Simulation summary

DFT (r2SCAN) run on Ba3PtAl10O20 (space group C2/m) finished: nearest neighbours (Al–O) = 1.73 Å, nearest neighbours (Pt–O) = 1.99 Å, nearest neighbours (Ba–O) = 2.54 Å
r2SCAN+rVV10 run on Bi3As (space group Pmm2) finished: permittivity at 633 nm (ε1) = -7.5, permittivity at 633 nm (ε2) = 42
DFT (r2SCAN) run on Ir4SnSi3 (space group Pm) finished: resistivity times mean free path along worst axis = 33.1 ×10⁻¹⁶ Ω m²
r2SCAN+rVV10 run on SrCaNi (space group P2_1/m) finished: resistivity times mean free path along worst axis = 29.8 ×10⁻¹⁶ Ω m²